Computed values

crystal; space group; functional; valence-band separation Ev1 − Ev2 [eV]
K2Sc(CO3)(PO4); P2_1/m, No. 11; r²SCAN; 0.00
Li2Ti2CoIrGe2; P-4m2, No. 115; r²SCAN; 0.05
Zn2GeSiN4; I-4, No. 82; r²SCAN; 0.10
VHTe2; R3m, No. 160; r2SCAN+rVV10; 0.08
BaSrCaWO6; Cm, No. 8; r²SCAN; 0.06
CaInGaF6; P312, No. 149; r²SCAN; 2.94
potassium octahydridotriborate; Cmcm, No. 63; r²SCAN; 0.17
Ag2CuBr2Cl; Cmc2_1, No. 36; r2SCAN+rVV10; 0.25
Ca2Ga2SiO6(OH)2; I-42m; r²SCAN; 0.00
Ba2PmPaAs4; P2/m, No. 10; r2SCAN+rVV10; 0.26
RbAuH2; I4/mcm, No. 140; r²SCAN; 0.88
TlInCr2O8·2H2O; C2/m, No. 12; r²SCAN; 0.59
diyttrium trisulfide; P2_1/m, No. 11; r²SCAN; 0.36
AgCoPdO4; Imma; r2SCAN+U; 0.07
LiCuBr2; I-42d, No. 122; r²SCAN; 0.01
C12H6N4; P-1, No. 2; r2SCAN+rVV10; 0.08